ZnIn2Te4 in I-4
functional: r2SCAN+rVV10
shear modulus G: 18 GPa
elastic modulus: 45 GPa

Mg3MnTe4 in P-4m2
functional: r2SCAN meta-GGA
shear modulus G: 13 GPa
elastic modulus: 36 GPa

orthorhombic perovskite YbVO3
functional: r2SCAN meta-GGA
shear modulus G: 85 GPa
elastic modulus: 223 GPa

ScTi4N5 (scandium titanium nitride) in #87
functional: r2SCAN meta-GGA
shear modulus G: 193 GPa
elastic modulus: 470 GPa

m-lanthanum niobate
functional: r2SCAN meta-GGA
shear modulus G: 39 GPa
elastic modulus: 104 GPa

KCuO (potassium copper oxide) in #139
functional: r2SCAN meta-GGA
shear modulus G: 15 GPa
elastic modulus: 40 GPa

MnGaF5 in C2/c
functional: r2SCAN meta-GGA
shear modulus G: 36 GPa
elastic modulus: 94 GPa

Th-Mn-Al compound ThMn3Al2 in #65
functional: r2SCAN meta-GGA
shear modulus G: 65 GPa
elastic modulus: 156 GPa

Tb-Mg-Pt compound Tb2MgPt2 in #127
functional: r2SCAN meta-GGA
shear modulus G: 30 GPa
elastic modulus: 81 GPa

LiGaSi2O6 clinopyroxene in #15
functional: r2SCAN meta-GGA
shear modulus G: 70 GPa
elastic modulus: 178 GPa

ThB2O5 in #15
functional: r2SCAN meta-GGA
shear modulus G: 38 GPa
elastic modulus: 97 GPa

Ti2FeRu4RhB2 in #127
functional: r2SCAN meta-GGA
shear modulus G: 133 GPa
elastic modulus: 341 GPa